{"formula": "orthorhombic Sn2CaSe3", "sg": "Immm", "case": "shear strain of +0.75% between the [001] and [010] directions", "xc": "PET-OMat-S+D3(BJ) (machine-learned potential)", "lowest ω_opt(Γ) (< 0 if imaginary) [cm-1]": 48.16}
{"formula": "monoclinic Ac2Cs2SeS3", "sg": "Pm", "case": "+1.6% [100] uniaxial strain", "xc": "r2SCAN", "lowest ω_opt(Γ) (< 0 if imaginary) [cm-1]": 40.48, "ε_∞ (isotropic average)": 4.189, "static refractive index n(0) averaged over directions": 2.047}
{"formula": "SrIrAs", "sg": "P63/mmc", "xc": "PET-OMat-S (machine-learned potential)", "lowest ω_opt(Γ) (< 0 if imaginary) [cm-1]": 47.95}
{"formula": "tetragonal Sn4C5", "sg": "I4/m", "xc": "HSE06", "lowest ω_opt(Γ) (< 0 if imaginary) [cm-1]": 115.9}
{"formula": "monoclinic ZnSiAsSb", "sg": "Cc", "xc": "r2SCAN", "lowest ω_opt(Γ) (< 0 if imaginary) [cm-1]": 69.16}
{"formula": "CsRhSe2", "sg": "R3m", "xc": "PET-OMAD-S (machine-learned potential)", "lowest ω_opt(Γ) (< 0 if imaginary) [cm-1]": 59.13, "Tr(κ_L)/3 at room temperature [W/mK]": 2.974, "lattice thermal conductivity perpendicular to the c axis at room temperature [W/mK]": 3.812, "lattice thermal conductivity κ_L along c at room temperature [W/mK]": 1.299, "isotropic average of the lattice thermal conductivity tensor at room temperature in the absence of isotopic disorder [W/mK]": 3.015}
{"formula": "tetragonal PtNi", "sg": "P4/mmm", "case": "in the RuPt lattice", "xc": "LDA", "lowest ω_opt(Γ) (< 0 if imaginary) [cm-1]": 130.1}
{"formula": "hexagonal CuNb", "sg": "P63/mmc", "xc": "LDA", "lowest ω_opt(Γ) (< 0 if imaginary) [cm-1]": 144.6}
{"formula": "AlPS4", "sg": "I-4", "case": "+1.5% biaxial strain in the (001) plane", "xc": "PBEsol", "lowest ω_opt(Γ) (< 0 if imaginary) [cm-1]": 99.93}
{"formula": "rhombohedral YCsSTe", "sg": "R3m", "xc": "PET-OMat-S (machine-learned potential)", "lowest ω_opt(Γ) (< 0 if imaginary) [cm-1]": 51.48}
{"formula": "SrScAgSe3", "sg": "Cmcm", "xc": "r2SCAN", "lowest ω_opt(Γ) (< 0 if imaginary) [cm-1]": 39.06, "ε_∞ (isotropic average)": 7.555, "static refractive index n(0) averaged over directions": 2.749}
{"formula": "orthorhombic Ta2ZrC", "sg": "Cmmm", "case": "+1% isotropic strain within the (001) plane", "xc": "PET-OMat-S (machine-learned potential)", "lowest ω_opt(Γ) (< 0 if imaginary) [cm-1]": 123.1}
{"formula": "orthorhombic Cd3MgBa2Ge4", "sg": "C222", "case": "-0.5% isotropic strain within the (001) plane", "xc": "r2SCAN", "lowest ω_opt(Γ) (< 0 if imaginary) [cm-1]": 40.43}
{"formula": "orthorhombic AgSrAsO4", "sg": "Cmcm", "xc": "r2SCAN", "lowest ω_opt(Γ) (< 0 if imaginary) [cm-1]": 32.26}
{"formula": "tetragonal Zn3AuPd2", "sg": "P4/mmm", "xc": "vdW-DF3-opt1", "lowest ω_opt(Γ) (< 0 if imaginary) [cm-1]": 58.27}
{"formula": "Sc2ZrGaO", "sg": "P4/mmm", "xc": "PBEsol", "lowest ω_opt(Γ) (< 0 if imaginary) [cm-1]": 128.4}
{"formula": "orthorhombic Al4P3Sb", "sg": "Amm2", "xc": "GFN1-xTB (tight binding)", "lowest ω_opt(Γ) (< 0 if imaginary) [cm-1]": 26.02}
{"formula": "WNb2Mo5", "sg": "I4/mmm", "xc": "PET-OMAD-S (machine-learned potential)", "lowest ω_opt(Γ) (< 0 if imaginary) [cm-1]": 145.4}
{"formula": "rhombohedral Ag6TeSe6", "sg": "R-3m", "xc": "HSE06", "lowest ω_opt(Γ) (< 0 if imaginary) [cm-1]": 21.80}
{"formula": "trigonal GaB2N2As", "sg": "P3m1", "case": "in the GaB2N2P lattice", "xc": "rVV10", "lowest ω_opt(Γ) (< 0 if imaginary) [cm-1]": -65.56}
{"formula": "tetragonal ZnAg3La4", "sg": "P4/mmm", "case": "external pressure of 8 GPa", "xc": "PBEsol", "lowest ω_opt(Γ) (< 0 if imaginary) [cm-1]": 45.36}
{"formula": "rhombohedral Al3Ga2P2As3", "sg": "R3m", "xc": "r2SCAN", "lowest ω_opt(Γ) (< 0 if imaginary) [cm-1]": 53.93, "Tr(κ_L)/3 at room temperature [W/mK]": 38.41, "lattice thermal conductivity perpendicular to the c axis at room temperature [W/mK]": 45.97, "isotropic average of the lattice thermal conductivity tensor at room temperature in the absence of isotopic disorder [W/mK]": 39.03}
{"formula": "tetragonal InZnY2", "sg": "P4/mmm", "xc": "PBEsol", "lowest ω_opt(Γ) (< 0 if imaginary) [cm-1]": 103.4}
{"formula": "BaRh3B2", "sg": "P6/mmm", "case": "-2% biaxial strain in the (0001) plane", "xc": "SevenNet-0 (machine-learned potential)", "lowest ω_opt(Γ) (< 0 if imaginary) [cm-1]": 59.74}